Simulation summary

- Ir(Me-amd)(CO)2 adsorbed on Ir(111) precovered with 7.4 Si per nm², 1.61 nm² cell, Me-amd: N,N'-dimethylacetamidinate: rev-vdW-DF2 (remark: the surface itself rearranges) C-O bond length within the adsorbate 1.15 Å